Calculated properties

We ran PBEsol ΔSCF on r²SCAN+rVV10 geometries on a Br atom (no bond to the surface; accepting 2 H bonds from N, accepting 2 H bonds from O) of reacted HBr (split into Br (with no bond to the surface) and H (on O)) on AlN(10-10), with one OH on each top Al and one H on each top N (coverage 1.08 per nm²) (remark: its lab check passed, but had no case like this; the surface is metastable, as it has a lower form; other products may be lower) and found that its E_B(Br 3d5/2) (adsorbate-free surface E_vac = 0, calibrated to one experimental line) is 73.00 eV.
We ran RPBE ΔSCF on r²SCAN+rVV10 geometries on a Br atom (bonded to Ti, and to Si and Co of the surface; one of 2 alike) of intact adsorbed TiBr4 on clean CoSi2(111) surface with Si–Co–Si trilayer termination (coverage 0.91 per nm²) (remark: its lab check passed, but had no case like this; partly dissociated, with a bond stretched by over 18%; at best metastable, as a reacted form is lower) and found that its binding energy of the Br 3d5/2 photoemission line (zero at the Fermi level, calibrated using one measured line) is 69.22 eV.